Relaxed structures from a DFT study of interstitial C near the interface of nitrided SiO2 on 4H-SiC(11-20)

They can include metastable forms and reference structures, such as a clean host or a free molecule. Learned potentials proposed many of the starting structures, and made any amorphous part.

A periodic cell (C69H4N12O60Si107), relaxed in r2SCAN:
252
Lattice="10.6618 0 0 0 10.0772 0 0.2082 1.0451 27.3764" pbc="T T T"
C 2.651 2.163 0.516
Si 2.602 0.189 0.588
Si 0.856 3.028 0.589
Si 7.996 0.4 0.743
Si 10.001 5.247 0.731
Si 6.2 7.815 0.728
C 6.289 9.685 0.697
Si 6.232 2.857 0.802
Si 4.585 5.301 0.796
Si 0.919 7.809 0.766
N 0.985 9.589 0.837
N 6.212 4.614 0.909
N 0.995 4.736 0.945
N 4.619 7.055 0.908
N 9.996 7.065 0.883
N 7.795 2.132 0.951
C 0.022 2.148 2.096
C 3.602 9.687 2.123
Si 0.064 0.25 2.15
Si 5.359 0.277 2.196
C 5.306 2.158 2.25
Si 3.54 2.769 2.196
Si 8.895 2.794 2.168
C 8.915 4.682 2.181
Si 7.158 5.295 2.221
C 1.877 7.193 2.244
C 7.198 7.178 2.169
Si 3.641 7.783 2.213
Si 8.984 7.777 2.166
C 8.956 9.693 2.152
C 3.603 4.663 2.252
Si 1.867 5.327 2.284
Si 2.706 0.24 3.71
Si 8.062 0.255 3.732
C 2.674 2.138 3.726
Si 0.903 2.772 3.711
Si 6.294 7.813 3.741
C 0.925 9.713 3.736
C 6.275 9.705 3.726
C 8.05 2.157 3.752
Si 6.256 2.775 3.767
C 0.933 4.665 3.78
C 6.283 4.669 3.778
Si 4.504 5.29 3.783
Si 9.818 5.305 3.753
C 4.514 7.194 3.771
C 9.831 7.201 3.755
Si 0.952 7.823 3.764
Si 0.05 0.258 5.28
Si 5.385 0.253 5.273
C 5.368 2.147 5.294
C 10.699 2.15 5.27
Si 3.588 2.768 5.276
Si 8.925 2.774 5.29
C 3.599 4.658 5.304
C 8.935 4.664 5.293
Si 1.82 5.289 5.308
Si 7.163 5.295 5.303
C 1.835 7.189 5.297
C 7.171 7.19 5.283
Si 3.614 7.813 5.295
Si 8.945 7.815 5.288
C 3.604 9.703 5.264
C 8.936 9.701 5.28
C 2.707 2.147 6.822
C 8.039 2.149 6.833
Si 0.931 2.771 6.817
Si 6.262 2.773 6.827
C 0.936 4.658 6.841
C 6.268 4.662 6.836
Si 4.492 5.29 6.836
Si 9.825 5.292 6.83
C 4.499 7.187 6.833
C 9.831 7.187 6.827
Si 0.944 7.812 6.828
Si 6.275 7.812 6.818
C 0.938 9.701 6.827
C 6.269 9.699 6.814
Si 2.714 10.33 6.815
Si 8.047 10.332 6.82
C 5.373 2.147 8.36
C 10.707 2.144 8.361
Si 3.597 2.77 8.367
Si 8.93 2.768 8.371
C 3.601 4.659 8.37
C 8.933 4.657 8.368
Si 1.825 5.289 8.37
Si 7.159 5.292 8.367
C 1.834 7.184 8.36
C 7.166 7.185 8.352
Si 3.61 7.81 8.368
Si 8.942 7.808 8.36
C 3.603 9.7 8.361
C 8.938 9.697 8.362
Si 5.381 10.331 8.351
Si 10.714 10.328 8.372
C 2.707 2.144 9.915
C 8.038 2.143 9.914
Si 0.927 2.762 9.905
Si 6.261 2.771 9.894
C 0.934 4.651 9.905
C 6.269 4.66 9.903
Si 4.495 5.29 9.902
Si 9.82 5.283 9.904
C 4.506 7.187 9.906
C 9.836 7.179 9.893
Si 0.952 7.803 9.896
Si 6.283 7.809 9.888
C 0.943 9.693 9.924
C 6.274 9.697 9.882
Si 2.719 10.325 9.91
Si 8.052 10.327 9.902
C 10.701 2.135 11.444
C 5.378 2.154 11.426
C 8.921 4.647 11.448
C 3.616 4.663 11.44
Si 1.83 5.274 11.433
Si 7.148 5.292 11.439
C 1.847 7.181 11.419
C 7.176 7.189 11.418
Si 3.628 7.806 11.448
Si 8.963 7.806 11.428
C 8.938 9.697 11.445
Si 5.396 10.329 11.414
Si 3.589 2.771 11.457
Si 8.916 2.752 11.464
C 3.608 9.703 11.457
Si 10.715 10.315 11.477
C 2.664 2.149 13.041
C 8.016 2.129 13.043
Si 0.888 2.726 13.013
Si 6.248 2.775 12.982
C 0.93 4.63 12.98
C 6.262 4.665 13.018
Si 4.478 5.294 12.999
Si 9.843 5.287 12.956
C 4.552 7.176 13.012
C 9.887 7.175 12.962
Si 0.995 7.793 12.977
Si 6.317 7.801 12.976
C 6.291 9.696 12.954
Si 2.705 10.341 13.008
Si 8.069 10.301 13.013
C 0.95 9.681 13.08
N 2.014 7.109 14.246
N 10.573 2.007 14.329
N 5.223 2.145 14.261
N 3.49 4.629 14.318
N 7.32 7.14 14.279
Si 1.88 5.373 14.415
Si 8.934 7.818 14.442
N 9.01 9.581 14.355
Si 5.348 10.459 14.373
Si 8.988 2.767 14.537
Si 3.641 2.876 14.469
C 8.995 4.668 14.536
Si 7.24 5.38 14.462
Si 3.593 7.823 14.475
C 3.651 9.689 14.486
Si 10.6 10.331 14.565
H 3.14 10.043 15.391
O 6.355 10.117 15.58
O 0.914 5.153 15.733
H 8.409 2.278 15.807
O 6.471 4.914 15.808
O 9.636 7.103 15.755
Si 9.97 5.49 15.906
O 4.211 7.309 15.889
O 3.143 2.516 15.997
O 0.454 9.895 16.081
O 4.17 4.665 17.136
Si 5.754 5.031 17.231
Si 6.416 9.998 17.158
Si 3.351 3.303 17.415
O 9.507 5.003 17.382
Si 4.661 7.579 17.413
O 5.156 9.103 17.622
O 7.792 9.3 17.574
Si 0.551 9.964 17.713
O 6.448 1.388 17.784
O 5.858 6.548 17.766
O 0.397 1.433 18.132
O 1.924 3.561 18.099
O 6.422 3.979 18.255
O 1.984 9.444 18.265
O 3.434 7.32 18.43
O 4.241 2.472 18.497
O 10.103 9.123 18.563
Si 5.848 2.541 18.713
Si 0.963 2.643 19.022
Si 9.872 4.997 18.953
Si 8.546 9.249 18.996
O 0.42 6.056 19.209
Si 2.775 8.494 19.318
O 10.347 3.533 19.449
O 7.904 7.995 19.792
O 8.631 5.46 19.899
O 8.278 10.558 19.924
O 3.983 9.255 20.07
O 6.316 2.299 20.226
O 1.828 2.117 20.281
O 1.808 7.882 20.464
Si 0.682 6.756 20.648
Si 8.461 6.836 20.758
Si 7.223 1.168 20.948
O 9.94 7.372 21.183
Si 4.592 9.721 21.487
O 6.171 10.113 21.459
O 1.074 5.611 21.738
Si 2.372 1.791 21.753
O 3.747 0.962 21.856
O 7.524 6.596 22.049
O 8.084 1.914 22.103
O 1.181 0.965 22.492
O 2.701 3.125 22.616
O 9.725 4.054 22.6
O 4.387 8.521 22.554
O 7.055 4.181 22.94
Si 8.37 3.225 23.011
Si 0.239 5.108 23.03
Si 6.92 5.755 23.311
O 5.394 6.262 23.624
O 10.249 6.394 23.75
Si 5.016 7.847 23.879
O 6.491 8.46 24.086
Si 1.071 10.835 24.092
Si 2.348 3.393 24.174
O 1.241 4.557 24.159
O 8.63 2.733 24.54
O 1.991 9.593 24.517
O 10.196 10.667 24.497
O 7.851 5.905 24.661
O 1.661 2.08 24.825
Si 9.266 6.63 24.977
O 7.632 10.457 25.035
O 3.618 3.783 25.071
O 8.981 8.199 25.111
Si 8.942 1.298 25.211
O 4.078 8.227 25.157
Si 7.509 8.873 25.244
Si 2.899 9.168 25.788
H 9.444 3.962 26.438
O 10.018 6.064 26.369
Si 4.023 4.014 26.619
O 3.408 10.502 26.622
O 6.965 8.361 26.663
O 9.175 1.366 26.799
O 5.574 3.487 26.838
O 1.912 8.366 26.791
O 4.108 5.641 26.859
C 10.183 4.517 26.987
H 5.958 11.072 27.181

A periodic cell (C69H4N12O60Si107, charge +1, net moment 1 μB), relaxed in r2SCAN:
252
Lattice="10.6618 0 0 0 10.0772 0 0.2082 1.0451 27.3764" pbc="T T T"
C 2.639 2.191 0.501
Si 2.614 0.209 0.582
Si 0.873 3.023 0.625
Si 8 0.434 0.724
Si 6.182 7.846 0.74
C 6.292 9.718 0.691
Si 6.24 2.89 0.789
Si 4.575 5.329 0.782
Si 10.016 5.431 0.82
Si 0.948 7.872 0.758
N 0.989 9.633 0.83
N 7.829 2.188 0.904
N 6.204 4.646 0.896
N 0.928 4.747 0.94
N 4.604 7.082 0.914
N 9.994 7.155 0.868
C 0.019 2.175 2.1
C 8.92 4.699 2.133
C 3.6 9.714 2.12
Si 0.065 0.276 2.159
Si 5.36 0.302 2.196
C 5.313 2.185 2.235
Si 3.544 2.793 2.197
Si 8.886 2.801 2.182
C 3.589 4.687 2.235
Si 7.144 5.325 2.21
C 1.865 7.213 2.233
C 7.193 7.208 2.17
Si 3.635 7.808 2.219
Si 8.96 7.84 2.188
C 8.951 9.738 2.15
Si 1.856 5.346 2.282
Si 2.706 0.263 3.714
Si 8.054 0.282 3.74
C 2.675 2.161 3.721
C 8.043 2.186 3.748
Si 0.905 2.794 3.725
C 9.822 7.224 3.744
C 0.923 9.736 3.733
C 6.271 9.731 3.724
Si 6.246 2.802 3.767
C 0.929 4.688 3.774
C 6.279 4.696 3.765
Si 4.495 5.316 3.78
Si 9.818 5.326 3.759
C 4.505 7.218 3.77
Si 0.946 7.847 3.767
Si 6.285 7.84 3.751
Si 0.046 0.278 5.287
Si 5.38 0.276 5.278
C 5.365 2.17 5.288
C 10.695 2.171 5.269
Si 3.586 2.79 5.282
Si 8.922 2.795 5.295
C 3.595 4.679 5.296
C 8.927 4.686 5.281
Si 1.818 5.312 5.313
Si 7.153 5.319 5.303
C 1.829 7.21 5.292
C 7.164 7.213 5.282
Si 3.608 7.836 5.301
Si 8.937 7.838 5.294
C 3.599 9.725 5.262
C 8.932 9.725 5.276
Si 2.71 0.273 6.821
Si 8.042 0.275 6.826
C 2.703 2.167 6.819
C 8.035 2.169 6.828
Si 0.927 2.79 6.824
Si 6.257 2.793 6.831
C 0.93 4.678 6.835
C 6.263 4.682 6.831
Si 4.487 5.31 6.839
Si 9.82 5.313 6.832
C 4.492 7.207 6.831
C 9.825 7.207 6.822
Si 0.939 7.832 6.832
Si 6.269 7.832 6.825
C 0.934 9.72 6.825
C 6.265 9.72 6.812
C 5.369 2.166 8.357
C 10.702 2.161 8.359
Si 3.593 2.788 8.371
Si 8.926 2.786 8.375
C 3.596 4.677 8.367
C 8.928 4.675 8.362
Si 1.82 5.307 8.374
Si 7.154 5.31 8.37
C 1.829 7.202 8.357
C 7.161 7.203 8.351
Si 3.604 7.828 8.373
Si 8.936 7.826 8.364
C 3.599 9.718 8.359
C 8.933 9.715 8.36
Si 5.376 10.349 8.356
Si 10.709 10.346 8.377
C 2.702 2.159 9.913
C 8.034 2.159 9.912
Si 0.923 2.778 9.91
Si 6.257 2.787 9.898
C 0.929 4.667 9.903
C 6.264 4.676 9.901
Si 4.49 5.305 9.905
Si 9.815 5.299 9.908
C 4.501 7.202 9.905
C 9.83 7.194 9.891
Si 0.946 7.819 9.899
Si 6.277 7.825 9.893
C 0.938 9.709 9.923
C 6.269 9.713 9.882
Si 2.714 10.341 9.915
Si 8.047 10.342 9.906
C 10.696 2.148 11.444
C 5.374 2.167 11.426
C 3.61 4.676 11.438
C 8.916 4.66 11.448
Si 1.825 5.287 11.437
Si 7.143 5.306 11.444
C 1.841 7.194 11.418
C 7.17 7.202 11.418
Si 8.957 7.819 11.433
C 8.933 9.711 11.445
Si 5.391 10.343 11.418
Si 3.585 2.784 11.46
Si 8.912 2.766 11.468
Si 3.622 7.819 11.452
C 3.604 9.716 11.457
Si 10.71 10.328 11.481
C 8.013 2.14 13.043
C 2.66 2.159 13.039
Si 0.884 2.737 13.017
Si 6.245 2.786 12.985
C 0.924 4.641 12.981
C 6.258 4.676 13.019
Si 4.473 5.305 13.002
Si 9.838 5.299 12.961
C 4.546 7.188 13.011
C 9.881 7.186 12.963
Si 0.988 7.804 12.979
Si 6.312 7.813 12.98
C 6.287 9.708 12.955
Si 8.064 10.313 13.018
Si 2.7 10.351 13.01
C 0.945 9.692 13.079
N 2.007 7.118 14.244
N 10.569 2.015 14.33
N 5.22 2.153 14.262
N 3.486 4.636 14.318
N 7.314 7.149 14.28
Si 1.875 5.382 14.418
Si 8.928 7.827 14.447
N 9.005 9.591 14.356
Si 5.342 10.466 14.377
Si 8.985 2.776 14.54
Si 3.638 2.883 14.469
C 8.991 4.678 14.54
Si 7.234 5.389 14.468
Si 3.585 7.83 14.477
C 3.644 9.696 14.487
Si 10.596 10.339 14.568
H 3.134 10.051 15.392
O 6.344 10.11 15.584
O 0.91 5.161 15.737
H 8.402 2.284 15.808
O 6.465 4.92 15.812
O 9.63 7.11 15.758
Si 9.968 5.498 15.913
O 4.201 7.3 15.886
O 3.135 2.51 15.99
O 0.453 9.89 16.08
O 4.162 4.651 17.138
Si 5.745 5.021 17.236
Si 6.398 9.972 17.162
Si 3.345 3.287 17.413
O 9.512 5.011 17.394
Si 4.637 7.564 17.414
O 5.126 9.092 17.621
O 7.76 9.243 17.577
Si 0.538 9.944 17.713
O 6.453 1.359 17.794
O 5.835 6.537 17.779
O 0.37 1.41 18.139
O 1.916 3.536 18.097
O 6.417 3.961 18.251
O 1.971 9.439 18.284
O 3.401 7.298 18.422
O 4.239 2.45 18.49
O 10.089 9.086 18.548
Si 5.845 2.521 18.707
Si 0.954 2.619 19.016
Si 9.869 4.981 18.965
Si 8.534 9.206 18.986
O 0.411 6.04 19.249
Si 2.758 8.471 19.322
O 10.347 3.516 19.457
O 7.909 7.962 19.817
O 8.626 5.428 19.919
O 8.27 10.524 19.902
O 3.988 9.197 20.079
O 6.31 2.276 20.225
O 1.826 2.087 20.273
O 1.788 7.879 20.482
Si 0.67 6.749 20.68
Si 8.453 6.799 20.78
Si 7.22 1.135 20.924
O 9.923 7.33 21.248
Si 4.601 9.676 21.485
O 6.175 10.084 21.46
Si 2.378 1.751 21.733
O 1.079 5.625 21.79
O 3.736 0.904 21.858
O 8.105 1.869 22.075
O 7.521 6.538 22.079
O 1.175 0.954 22.493
O 2.738 3.081 22.6
O 9.724 4.037 22.613
O 4.422 8.486 22.573
O 7.048 4.109 22.941
Si 8.378 3.171 22.986
Si 0.25 5.07 23.054
Si 6.894 5.679 23.311
O 5.376 6.201 23.637
O 10.267 6.287 23.908
Si 5.04 7.798 23.889
O 6.544 8.35 24.103
Si 1.107 10.801 24.087
Si 2.39 3.348 24.151
O 1.277 4.503 24.151
O 8.664 2.652 24.508
O 2.06 9.578 24.492
O 10.249 10.582 24.543
O 7.807 5.789 24.696
O 1.684 2.053 24.828
O 7.688 10.357 25.024
O 3.645 3.763 25.058
Si 9.205 6.484 25.059
Si 8.973 1.226 25.198
O 4.124 8.215 25.182
O 8.983 8.045 25.285
Si 7.525 8.787 25.279
Si 2.941 9.168 25.783
H 9.935 3.786 25.879
Si 4.029 4.037 26.599
C 10.45 4.398 26.602
O 9.882 5.776 26.552
O 3.422 10.512 26.626
O 6.92 8.348 26.689
O 9.179 1.36 26.787
O 5.574 3.51 26.835
O 4.098 5.663 26.846
O 1.917 8.395 26.785
H 5.956 11.099 27.175

A periodic cell (C69H4N12O60Si107, charge +1, net moment 1 μB), relaxed in r2SCAN:
252
Lattice="10.6618 0 0 0 10.0772 0 0.2082 1.0451 27.3764" pbc="T T T"
C 0.766 3.989 0.138
Si 1.012 2.23 0.432
C 2.857 1.95 0.516
Si 2.748 0.045 0.61
Si 8.014 0.406 0.719
Si 9.713 5.623 0.666
Si 6.198 7.823 0.703
C 6.303 9.697 0.706
Si 6.288 2.861 0.763
N 0.778 5.035 0.811
Si 4.584 5.274 0.76
Si 0.911 7.872 0.787
N 7.875 2.166 0.878
N 6.209 4.614 0.893
N 4.624 7.025 0.903
N 9.923 7.306 0.903
N 1.055 9.611 0.887
C 0.067 2.102 2.085
Si 8.931 2.796 2.132
C 8.927 4.712 2.109
Si 0.08 0.212 2.211
Si 5.399 0.267 2.213
C 5.366 2.154 2.229
Si 3.592 2.713 2.178
C 3.563 4.63 2.196
Si 7.137 5.302 2.21
C 1.874 7.202 2.243
C 7.189 7.191 2.164
Si 3.67 7.745 2.227
Si 8.935 7.878 2.234
C 3.662 9.624 2.163
C 8.952 9.746 2.179
Si 1.866 5.363 2.289
Si 2.733 0.213 3.723
C 2.707 2.114 3.707
C 8.085 2.187 3.727
Si 0.938 2.752 3.689
C 0.918 4.653 3.715
Si 9.806 5.317 3.728
Si 6.293 7.812 3.75
C 6.298 9.706 3.74
Si 8.073 0.286 3.753
Si 6.281 2.778 3.756
C 6.279 4.668 3.758
Si 4.494 5.27 3.77
C 4.517 7.165 3.777
C 9.826 7.214 3.757
Si 0.954 7.819 3.785
C 0.946 9.698 3.763
C 0.06 2.153 5.248
Si 5.399 0.249 5.284
Si 0.062 0.258 5.301
C 5.39 2.144 5.279
Si 3.606 2.753 5.273
Si 8.946 2.782 5.283
C 3.598 4.642 5.284
C 8.939 4.671 5.266
Si 1.825 5.281 5.291
Si 7.16 5.298 5.298
C 1.839 7.176 5.295
C 7.175 7.191 5.281
Si 3.621 7.8 5.304
Si 8.946 7.821 5.305
C 3.62 9.69 5.27
C 8.948 9.71 5.284
C 2.72 2.14 6.812
C 8.054 2.153 6.818
Si 0.944 2.766 6.812
Si 6.274 2.771 6.826
C 0.938 4.654 6.814
C 6.273 4.66 6.824
Si 4.495 5.284 6.832
Si 9.827 5.295 6.822
C 4.503 7.18 6.832
C 9.835 7.188 6.826
Si 0.949 7.808 6.836
Si 6.28 7.81 6.826
C 0.95 9.697 6.831
C 6.28 9.698 6.817
Si 2.726 10.324 6.825
Si 8.057 10.335 6.83
C 10.717 2.143 8.348
C 5.384 2.146 8.351
Si 3.607 2.766 8.367
Si 8.939 2.769 8.369
C 3.605 4.655 8.359
C 8.939 4.657 8.354
Si 1.83 5.286 8.363
Si 7.164 5.292 8.367
C 1.839 7.181 8.356
C 7.171 7.184 8.35
Si 3.615 7.807 8.375
Si 8.946 7.809 8.368
C 3.612 9.696 8.361
C 8.946 9.698 8.361
Si 5.39 10.329 8.358
Si 10.722 10.326 8.38
C 2.714 2.142 9.908
C 8.046 2.145 9.905
Si 0.934 2.761 9.903
Si 6.268 2.771 9.895
C 0.938 4.65 9.892
C 6.274 4.66 9.897
Si 4.499 5.288 9.902
Si 9.824 5.283 9.904
C 4.511 7.185 9.905
C 9.84 7.178 9.891
Si 0.956 7.802 9.899
Si 6.287 7.809 9.894
C 0.949 9.692 9.923
C 6.28 9.697 9.882
Si 2.725 10.323 9.916
Si 8.057 10.327 9.907
C 10.706 2.135 11.437
C 5.384 2.154 11.421
C 8.925 4.647 11.445
C 3.62 4.663 11.434
Si 1.834 5.273 11.432
Si 7.152 5.293 11.443
C 1.85 7.18 11.415
C 7.179 7.189 11.418
Si 8.965 7.806 11.432
C 8.942 9.698 11.443
Si 5.4 10.33 11.419
Si 3.594 2.771 11.459
Si 8.922 2.753 11.465
Si 3.631 7.805 11.455
C 3.613 9.702 11.456
Si 10.719 10.315 11.48
C 2.668 2.15 13.037
C 8.021 2.132 13.039
Si 0.893 2.726 13.012
Si 6.253 2.777 12.983
C 0.932 4.63 12.975
C 6.267 4.666 13.017
Si 4.482 5.295 13.001
Si 9.845 5.288 12.962
C 4.553 7.178 13.016
C 9.888 7.176 12.96
Si 0.996 7.793 12.977
Si 6.319 7.803 12.981
C 6.294 9.698 12.954
Si 2.706 10.342 13.009
Si 8.07 10.304 13.015
C 0.952 9.682 13.075
N 2.014 7.11 14.238
N 10.576 2.006 14.322
N 5.225 2.146 14.255
N 3.492 4.629 14.311
N 7.323 7.141 14.278
N 9.01 9.583 14.348
Si 1.883 5.375 14.413
Si 8.936 7.821 14.443
Si 5.347 10.46 14.376
Si 8.993 2.769 14.541
Si 3.644 2.877 14.472
C 8.999 4.672 14.547
Si 7.241 5.382 14.472
Si 3.589 7.825 14.485
C 3.65 9.691 14.484
Si 10.601 10.33 14.563
H 3.14 10.047 15.39
O 6.347 10.114 15.584
O 0.92 5.156 15.729
H 8.411 2.271 15.805
O 6.463 4.923 15.812
O 9.644 7.112 15.751
Si 9.981 5.502 15.92
O 4.183 7.315 15.907
O 3.143 2.518 15.995
O 0.449 9.877 16.069
O 4.154 4.673 17.128
Si 5.738 5.038 17.235
Si 6.392 10.007 17.166
Si 3.332 3.313 17.416
O 9.543 5.052 17.412
Si 4.636 7.584 17.433
O 5.135 9.108 17.628
O 7.775 9.326 17.581
Si 0.531 9.955 17.703
O 6.41 1.401 17.782
O 5.839 6.555 17.772
O 0.379 1.431 18.091
O 1.892 3.568 18.077
O 6.403 3.987 18.26
O 1.952 9.422 18.264
O 4.213 2.493 18.512
O 3.419 7.318 18.463
O 10.082 9.13 18.564
Si 5.822 2.552 18.721
Si 0.932 2.639 18.989
Si 9.869 4.997 18.993
Si 8.528 9.266 19
O 0.433 6.008 19.343
Si 2.733 8.489 19.338
O 10.31 3.507 19.44
O 7.897 8 19.779
O 8.608 5.462 19.91
O 8.26 10.564 19.947
O 3.933 9.299 20.058
O 1.801 2.107 20.243
O 6.294 2.303 20.233
O 1.775 7.891 20.505
Si 0.657 6.764 20.759
Si 8.426 6.842 20.755
Si 7.198 1.176 20.963
O 9.889 7.363 21.255
Si 4.551 9.759 21.469
O 6.14 10.114 21.466
Si 2.348 1.804 21.712
O 3.75 1.029 21.838
O 1.046 5.706 21.938
O 7.433 6.621 22.007
O 8.051 1.933 22.126
O 1.183 0.93 22.446
O 4.25 8.571 22.531
O 2.634 3.16 22.567
O 9.671 4.108 22.641
O 6.985 4.194 22.907
Si 8.314 3.261 23.021
Si 0.183 5.119 23.178
Si 6.803 5.77 23.24
O 5.268 6.274 23.51
Si 4.872 7.835 23.817
O 10.198 6.314 24.036
Si 1.034 10.804 24.038
Si 2.349 3.35 24.142
O 6.286 8.541 24.093
O 1.194 4.462 24.257
O 10.148 10.755 24.438
O 1.852 9.512 24.527
O 8.57 2.798 24.567
O 7.645 5.978 24.623
O 1.765 1.979 24.768
O 8.828 8.284 24.91
O 3.632 3.727 25.045
Si 9.029 6.692 25.047
O 7.532 10.542 24.974
O 3.913 8.081 25.118
Si 8.877 1.336 25.169
Si 7.384 8.957 25.16
Si 2.798 9.071 25.753
Si 4.095 3.928 26.572
O 9.374 6.278 26.587
O 6.949 8.419 26.624
O 3.416 10.343 26.621
H 0.52 2.622 26.717
O 9.14 1.276 26.765
O 5.661 3.478 26.787
O 1.81 8.325 26.812
O 4.085 5.553 26.864
H 5.979 11.099 27.191
